Calculated properties

Compound, Symmetry, Case, Method, Average volume per atom [Å^3/atom]
PdIn, Pm-3m, [110] axis strained uniaxially by -1.6%, SevenNet-l3i5 (machine-learned potential), 18.1
Au4PdSn3, Pmm2, -, optPBE-vdW, 22.8
PbSi5C6, C222, -, DFT (r2SCAN), 11.4
MgSc2In, Cmcm, -, MS0, 22.5